DFT results

[GGA-PBEsol] AgAu5In4Sb4 (P-1), at 1.5 GPa: electronic density of states near the Fermi level (within about 0.4 eV) = 0.374 states/eV per atom
[r²SCAN+rVV10+SOC] CaY2Au2AgIn3 (No. 46): electronic density of states near the Fermi level (within about 0.4 eV) = 0.419 states/eV per atom
[MS2] Cr3Mo3Si2 (No. 148), at 7.5 GPa: electronic density of states near the Fermi level (within about 0.4 eV) = 0.576 states/eV per atom
[mBEEF] Mn4CuTe8 (No. 216): electronic density of states near the Fermi level (within about 0.4 eV) = 0.407 states/eV per atom, spin polarization near the Fermi level = 71.88 %, highest spin magnetic moment among all atomic sites = 3.859 μ_B
[DFT-LDA] Mn2Pd3Al (No. 99), no spin: electronic density of states near the Fermi level (within about 0.4 eV) = 1.435 states/eV per atom
[rVV10] VBr3 (vanadium(III) bromide) (No. 12), spins ferromagnetic: electronic density of states near the Fermi level (within about 0.4 eV) = 0.820 states/eV per atom, spin polarization near the Fermi level = 100 %, highest spin magnetic moment among all atomic sites = 1.913 μ_B
[HSE12s] Ni5CuIn9 (No. 157): electronic density of states near the Fermi level (within about 0.4 eV) = 0.232 states/eV per atom
[r²SCAN] Hf5Zr3N8 (No. 10), -0.75% biaxial strain in the (001) plane: electronic density of states near the Fermi level (within about 0.4 eV) = 0.278 states/eV per atom, energy relative to the unstrained structure = 2.148 meV/atom, half-trace of the in-plane stress tensor (compression negative) = -3.727 GPa
[r²SCAN+rVV10] Hf3ZrSe7Te (No. 156): electronic density of states near the Fermi level (within about 0.4 eV) = 0.160 states/eV per atom
[r²SCAN] Pd2AuTl (No. 131), at 6 GPa: electronic density of states near the Fermi level (within about 0.4 eV) = 0.336 states/eV per atom
[WC] Pd4Mg3Al (P4/mmm), P4/mmm order with 33% unlike pairs: electronic density of states near the Fermi level (within about 0.4 eV) = 0.368 states/eV per atom
[GFN1-xTB (tight binding)] Sn2Si5C6Ge (R3m), at 2.5 GPa: electronic density of states near the Fermi level (within about 0.4 eV) = 0.074 states/eV per atom